Simulation summary

crystal & space group & method & lowest optical phonon at the zone centre (negative if imaginary) [cm⁻¹] \\
\hline
Ir8Cu & I4/mmm & PBEsol & 108.8 \\